When amorphous silicon-carbon (42 at.% Si and 58 at.% C, 2.315 g/cc) is calculated with r2SCAN+rVV10 (remark: a learned potential made the glass), the Young's modulus is 191.179 GPa, the mean bond length is 1.859 Å, the formation energy is 0.435 eV/atom and the pressure is -6.272 GPa.

When a-Al0.56Si0.44Ox is calculated with r2SCAN+rVV10 (remark: a learned potential made the glass), the Cahill-Pohl minimum thermal conductivity at 300 K is 1.3 W/(m K), the Cahill-Pohl minimum thermal conductivity at high temperature is 1.6 W/(m K), the longitudinal speed of sound is 7.00 km/s and the transverse speed of sound is 3.97 km/s.

When a-Nb0.35Ta0.24Ti0.16Te0.25Ox is calculated with r2SCAN+rVV10 (remark: a learned potential made the glass), the density is 5.39 g/cm³.

When a-Sn0.43Ga0.37Al0.13Zn0.07Ox is calculated with r2SCAN+rVV10 (remark: a learned potential made the glass; this method failed its lab check; its conductivities tend to be low), the Allen-Feldman thermal conductivity (600 K) is 0.947 W/(m K).

When amorphous Si37Ge23Te40 is calculated with r2SCAN+rVV10 (remark: a learned potential made the glass), the harmonic heat capacity (100 K) is 0.192 J/(g K), the harmonic heat capacity (150 K) is 0.236 J/(g K), the harmonic heat capacity (200 K) is 0.263 J/(g K), the harmonic heat capacity (250 K) is 0.280 J/(g K), the harmonic heat capacity (300 K) is 0.290 J/(g K) and the harmonic heat capacity (400 K) is 0.302 J/(g K).

When substitutional tungsten on the gallium site in amorphous indium-gallium-zinc-oxygen (14.3 at.% In, 14.3 at.% Ga, 14.3 at.% Zn and 57.1 at.% O) (averaged over sites) is calculated with HSE06 (remark: this method missed its lab check; a learned potential made the glass), the vertical level above valence band (charge +2 to +3) is 1.12 eV and the vertical level below conduction band (charge +2 to +3) is 1.53 eV.

We ran r2SCAN+rVV10 on a-Ge0.38Te0.35Si0.27 (remark: a learned potential made the glass) and found that its harmonic heat capacity (500 K) is 0.303 J/(g K) and its harmonic heat capacity (600 K) is 0.306 J/(g K).

We ran r2SCAN on amorphous Zr0.59Ta0.34Ni0.07 alloy (remark: a learned potential made the glass; this method failed its lab check) and found that its total thermal conductivity (100 K) is 2.15 W/(m K), its total thermal conductivity (150 K) is 3.07 W/(m K), its total thermal conductivity (200 K) is 3.96 W/(m K), its total thermal conductivity (250 K) is 4.85 W/(m K), its total thermal conductivity (400 K) is 7.51 W/(m K) and its total thermal conductivity (500 K) is 9.30 W/(m K).